Calculated properties

compound & space group & functional & remark & bulk elastic modulus [GPa] \\
\hline
Li$_{6}$VBr$_{4}$Cl$_{4}$ & I4/mmm & PET-OMat-S (machine-learned potential) & - & 24 \\
Li$_{3}$Al$_{2}$GaO$_{6}$ & C2/m & MACE-MPA-0 (machine-learned potential) & - & 151 \\
Ni$_{2}$Pd$_{2}$GeSi$_{3}$ & Pm & PET-OMat-S (machine-learned potential) & - & 142 \\
Al$_{4}$AsP$_{3}$ & P$\bar{4}$3m & GGA-PBEsol & - & 83 \\
LiAg$_{2}$ & P$\bar{3}$m1 & PET-OMAD-S (machine-learned potential) & - & 68 \\
NaAgLi$_{2}$S$_{2}$ & P$\bar{4}$m2 & PET-OMAD-S (machine-learned potential) & - & 44 \\
LaYTaNbO8 & C2 & MACE-MPA-0 (machine-learned potential) & - & 130 \\
Bi$_{4}$Te$_{3}$SSe$_{2}$ & Pm & MACE-MPA-0+D3(BJ) (machine-learned potential) & - & 31 \\
Sc$_{2}$AlN$_{3}$ & Immm & GGA-PBE & - & 208 \\
InGa$_{2}$Al$_{2}$As$_{5}$ & R3m & PET-OMat-S (machine-learned potential) & - & 59 \\
CaMnFeAs2 & I-4m2 & SevenNet-l3i5 (machine-learned potential) & doubtful: it relaxed to a cell whose proportions differ from the given one's by over 8% & 75 \\
In$_{2}$Al$_{3}$As$_{5}$ & R3m & PET-MAD-S 1.6+D3(BJ) (machine-learned potential) & - & 65 \\